Mo(Nb) Σ3 (111)/[1-10] symmetric tilt grain boundary, bcc Mo host with Nb at the boundary, most stable site, one solute atom per 0.69 nm² by r²SCAN → shortest Nb-Mo distance from the solute 2.70 Å, Bader charge of the Nb solute 0.74 e, Voronoi volume of the Nb solute 17.7 Å³